DFT results

formula; symmetry; theory; calculated band gap [eV]
Na2YSbO4; P2/m; r²SCANh; 2.16
orthorhombic InAl3P4; No. 25; r2SCAN meta-GGA; 1.82